DFT results

Q: What does r2SCAN on HSE06 geometries give for the H–O complex (H_i–O_C) in 4H-SiC (4H polytype, charge 0, spin 1/2, on the quasi-cubic site of C, about C1 symmetry, nucleus: Si with 1 H at 1.55 Å and 3 C at 1.86 to 1.90 Å, 3.29 Å from the atom with the most spin) (remark: this charge is never the stable one)?
A: The Voronoi spin population of the atom is 0.119 electrons.

Q: What does r2SCAN on HSE06 geometries give for Ni on a lattice site (Ni_Si) in Si (charge -2, spin 1, about C3v symmetry, nucleus: Si with 4 Si at 2.35 to 2.36 Å, 6.02 Å from the atom with the most spin, mean of 3 alike)?
A: The Voronoi spin population of the atom is 0.011 electrons.

Q: What does r2SCAN on HSE06 geometries give for C on O's site next to F on O's site in monoclinic HfO2 (P21/c) (charge +2, spin 1/2, on the O site with 3 Hf at a mean 2.08 Å and the O site with 3 Hf at a mean 2.08 Å, about C1 symmetry, nucleus: F with 3 Hf at 2.15 to 2.25 Å, part of the defect, 2.74 Å from the atom with the most spin)?
A: The Voronoi spin population of the atom is 0.013 electrons.

Q: What does HSE06 give for the H–C complex (H_i–C_Si) in alpha-quartz SiO2 (P3221, No. 154) (charge 0, spin 1/2, about C1 symmetry, nucleus: Si with 4 O at 1.61 to 1.65 Å, 2.66 Å from the atom with the most spin) (remark: this charge is never the stable one)?
A: The Voronoi spin population of the atom is 0.004 electrons, the atomic s spin population ρ_s (PAW sphere) is 0.001 electrons, the p-projected spin magnetization within the atom's PAW sphere is 0.002 electrons and the d-projected spin magnetization within the atom's PAW sphere is 0.001 electrons.

Task: estimate the HSE06 result for Ge on Si's site in β-Si3N4 (P63/m) (charge -1, spin 1/2, about Cs symmetry, nucleus: Si with 4 N at 1.73 to 1.74 Å, 4.51 Å from the atom with the most spin) (remark: this charge is never the stable one).
Answer: Voronoi spin population of the atom 0.005 electrons, atomic s spin population ρ_s (PAW sphere) 0.002 electrons and p-projected spin magnetization within the atom's PAW sphere 0.002 electrons